DFT results

| crystal | space group | method | incompressibility [GPa] |
|---|---|---|---|
| AlLa2Te | Cmcm, no. 63 | r²SCAN+rVV10 | 55 |